(110)-oriented tetragonal Al₅Ti₄ surface (I4/mmm), 18.3 Å slab by PBEsol -> work function 4.44 eV
(101)-oriented tetragonal Zn₅Cu₄Rh surface (P4/mmm), 8.7 Å slab by r2SCAN -> work function 4.29 eV
AuGa2 (Fm-3m), (111) surface, 3.5 Å film by LDA (remark: doubtful) -> work function 4.48 eV
Al₂Zn₃Mg₂, (010) thin film, film thickness ~10 Å, plane indexed on the ordered lattice, Ag replacing the outermost Mg atoms by BEEF-vdW (remark: doubtful) -> work function 4.55 eV
(010)-oriented orthorhombic Pd₂Nb surface (Immm), 5.9 Å slab by HSE03 -> work function 4.13 eV
(010)-oriented orthorhombic RuUB₄ surface (Cmmm), 14.0 Å slab by r²SCAN+SOC -> work function 3.18 eV
(100)-oriented monoclinic Cu₃Pd₂Y₂ surface (C2/m), 8.9 Å slab by PBEsol -> work function 3.41 eV
(100)-oriented tetragonal GaCu₂LaGe surface (P4/nmm), 4.2 Å slab by PBEsol -> work function 4.06 eV
Bi2In2Sb2Te9, Cd substituting for Bi in a sheet, 1 in 4 by vdW-DF-cx (remark: doubtful) -> work function 5.15 eV
(110)-oriented tetragonal Ag₅La₄Sr surface (P4/mmm), 5.3 Å slab by AM05 (remark: doubtful: the cells may differ in a second way, such as a distortion that only some of them made, so their differences needn't come from the stated change) -> work function 1.92 eV
SnSe2, Cl substituting for Se in a sheet, 1 in 24 by r2SCAN -> work function 5.13 eV
(110)-oriented tetragonal RhLaGe surface (I4₁md), 7.6 Å slab by BEEF-vdW -> work function 3.68 eV